r2SCAN gives tetragonal Zr5Co2Au [I4/mcm, no. 140] a modulus of the gold nuclear quadrupole coupling e²Qq/h of 55.6 MHz and a highest Au NQR frequency of 27.8 MHz.

r2SCAN+rVV10 predicts that tetragonal BaScPt [P4/nmm, no. 129] has a maximum ρλ over the transport axes of 104 ×10⁻¹⁶ Ω m².

r2SCAN+rVV10 predicts that the SiO2(001) [I-42d]/cubic PbS(100) interface has an ideal work of separation of 0.62 J/m2 and an interface dipole of 1.03 eV.

r2SCAN+rVV10 gives monoclinic Cs3La2NpTe6 [C2/m, no. 12] a ΔE_hull of 1 meV/atom.

r2SCAN+rVV10 gives orthorhombic RbAuS [Cmcm, no. 63] an EFG tensor eigenvalue Vzz for Au of -55.0 ×10²¹ V/m² and an Au quadrupolar asymmetry parameter ηQ of 0.07.

r2SCAN predicts that the 197Au Mössbauer spectrum of Sr2AuRhO6 [C2/m] has an Au quadrupole splitting of 3.07 mm/s, an EFG tensor eigenvalue Vzz for Au of 28.7 ×10²¹ V/m² and an Au quadrupolar asymmetry parameter ηQ of 0.23.

r2SCAN gives tetragonal La5Al2Sn [I4/mcm, no. 140] an EFG tensor eigenvalue Vzz for Al of -0.68 ×10²¹ V/m², an Al quadrupolar asymmetry parameter ηQ of 0.92, a modulus of the aluminum nuclear quadrupole coupling e²Qq/h of 2.40 MHz and a highest Al NQR frequency of 0.643 MHz.

r2SCAN predicts that ThCr2Si2-type BaRh2As2 [I4/mmm, no. 139] has an electronic heat capacity of 2.0 J/(mol K).

r2SCAN gives orthorhombic Sr3Pt2Sn3 [Cmcm, no. 63] an EFG tensor eigenvalue Vzz for Pt of 13.7 ×10²¹ V/m² and a Pt quadrupolar asymmetry parameter ηQ of 0.15.

HSE06 predicts that an Ag interstitial defect in a-Zr18.18Al18.18O63.64 (mean across sites) (remark: this method missed its lab check; a learned potential made the glass; only 1 of 6 sites gave a value) has a vertical (Franck–Condon) +2 → +3 transition level above the VBM of -0.57 eV and a vertical charge transition level below the CBM, charge +2 to +3 of 6.11 eV.

r2SCAN predicts that Er2FeSi2 [C2/m] has a Weiss temperature neglecting the 4f magnetic moments of -260 K.

r2SCAN+rVV10 predicts that a random solid solution of Sn0.938Rh0.062S [Pnma, no. 62] (remark: The cell didn't keep the structure that is given, since its layers have bonded to each other (one Rh-S contact between them has closed from 3.23 to 2.38 Å), so its values are those of a distorted form) has a ⟨Sn–S⟩ bond length of 2.63 Å and a ⟨Rh–S⟩ bond length of 2.46 Å.

r2SCAN predicts that the Mössbauer hyperfine parameters of 197Au in orthorhombic Ca2AuGa3 [Fmmm, no. 69] has an Au quadrupole splitting of 4.35 mm/s, an EFG tensor eigenvalue Vzz for Au of 41.0 ×10²¹ V/m² and an Au quadrupolar asymmetry parameter ηQ of 0.05.

r2SCAN + spin-orbit coupling gives tetragonal Ni9Al2Te [P4/mmm, no. 123] a magnetocrystalline anisotropy K of 0.058 MJ/m³ and a magnetic anisotropy ΔE of 0.0063 meV per magnetic atom.

r2SCAN predicts that monoclinic VSbO5 [C2/c, no. 15] (calculated at 600 K) has a κ_lat of 2.4 W m⁻¹ K⁻¹, a lattice contribution to thermal conductivity in the isotopically pure limit of 2.4 W m⁻¹ K⁻¹, a κ_lat (grain size 100 nm) of 2.2 W m⁻¹ K⁻¹, a lattice thermal diffusivity of 0.92 mm²/s and a mode-heat-capacity-weighted average anharmonic linewidth as a percentage of frequency of 5.3.

r2SCAN predicts that La8InBi5 [I-4] has a Curie point of 188 K, a magnetic transition temperature (MFA) of 250 K, a Curie-Weiss temperature θCW of 250 K and a magnon bandwidth W of 438 meV.

r2SCAN+rVV10 gives the cubic Cu3TaSe4(110)/tetragonal InGaAs2(112) [zincblende (110)] interface an ideal work of separation of 0.63 J/m2 and an interface dipole of 1.68 eV.

r2SCAN + spin-orbit coupling gives La3YFe4O12 [Pm] a magnetocrystalline anisotropy K of 0.048 MJ/m³ and a magnetic anisotropy ΔE of 0.018 meV per magnetic atom.

r2SCAN with HSE06 band edges gives a Mn dopant on a Mg site in tetragonal BaMgO2 [P4/nmm, no. 129] a triple donor level (+3/+2) above Ev of 0.35 eV.

r2SCAN gives monoclinic La8CoNi2 [C2/m, no. 12] an EFG tensor eigenvalue Vzz for Co of -10.2 ×10²¹ V/m², a Co quadrupolar asymmetry parameter ηQ of 0.35, a modulus of the cobalt nuclear quadrupole coupling e²Qq/h of 104 MHz, a highest Co NQR frequency of 21.9 MHz, an EFG tensor eigenvalue Vzz for Ni of 5.62 ×10²¹ V/m² and a Ni quadrupolar asymmetry parameter ηQ of 0.55.

r2SCAN gives the Hf3Ti–a-SiO2 interface (remark: a learned potential made the glass; the effective work function missed its lab check) an unrelaxed work of adhesion of 2.742 J/m2.

r2SCAN + spin-orbit coupling gives rhombohedral La2Fe3Ni [R-3m, no. 166] a magnetocrystalline anisotropy K of -0.064 MJ/m³ and a magnetic anisotropy ΔE of -0.014 meV per magnetic atom.

r2SCAN+U gives triclinic V2MoSiO6 [P1, no. 1] a u_rms(V) along a at 298 K of 0.059 Å, a r.m.s. amplitude of vibration of vanadium parallel to the b axis at 298 K of 0.058 Å, a u_rms of V along c at 298 K of 0.059 Å, a u_rms(Mo) along a at 298 K of 0.054 Å, a r.m.s. amplitude of vibration of molybdenum parallel to the b axis at 298 K of 0.053 Å and a u_rms of Mo along c at 298 K of 0.051 Å.

r2SCAN + spin-orbit coupling predicts that CB electrons in monoclinic BiTeSe3 [P21/m, no. 11] (remark: The undoped crystal's own electrons and holes change the coefficient by 10 μV/K or more up to 10²¹ per cm³ at 300 K, up to 10²¹ at 600 K and up to 10²¹ at 900 K, and the second set's often at heavier doping and lower temperature too. Those values hang on the overlap, and on giving electrons and holes the same relaxation time. r2SCAN can close a real gap. HSE06 gives these bands no gap) has a 300 K Seebeck coefficient when doped to 1e+18 carriers per cubic centimeter of 0 μV/K, a 300 K Seebeck coefficient when doped to 1e+19 carriers per cubic centimeter of 0 μV/K, a 300 K Seebeck coefficient when doped to 1e+20 carriers per cubic centimeter of -1 μV/K and a 300 K Seebeck coefficient when doped to 1e+21 carriers per cubic centimeter of -3 μV/K.

r2SCAN predicts that orthorhombic Sr2CaMg [Imm2, no. 44] has a maximum ρλ over the transport axes of 34.8 ×10⁻¹⁶ Ω m² and a charge-current spin polarization Pj of 4 %.

r2SCAN gives tetragonal NbPd6Au2 [P42/mnm, no. 136] an EFG tensor eigenvalue Vzz for Au of -10.7 ×10²¹ V/m² and an Au quadrupolar asymmetry parameter ηQ of 0.23.

r2SCAN + spin-orbit coupling gives tetragonal Ir2CrAl [I4/mmm, no. 139] a mL(Cr) with the spin axis along [0 1 0.15] of 0.066 Bohr magnetons.

r2SCAN gives NiIr [C2/m] a modulus of the iridium nuclear quadrupole coupling e²Qq/h of 122 MHz and a highest Ir NQR frequency of 67.1 MHz.

r2SCAN+rVV10 shifted to the HSE06 gap predicts that K4NiAs2 [R-3m] has an α_dir(589 nm) of 19 per μm.

HSE06 gives a Co interstitial defect in a-Ta28.57O71.43 (remark: this method missed its lab check; a learned potential made the glass; often inside a band) a SD of vertical charge transition level from E_VBM across defect sites (q: +2 → +3) of 0.26 eV.

HSE06 + spin-orbit coupling gives p-type conduction in tetragonal Ba2Sc2O5 [P4/mmm, no. 123] a max. power factor/τ (Seebeck magnitude ≥ 100 μV/K, T = 300 K) of 8.6 ×10¹⁰ W/(m K² s).

r2SCAN + spin-orbit coupling gives monoclinic SrFeO2Br [C2/m, no. 12] a mL(Fe) with the spin axis along [0.44 1 −0.31] of 0.018 Bohr magnetons and a mL(Fe) with the spin axis along [−0.17 1 0.18] of 0.017 Bohr magnetons.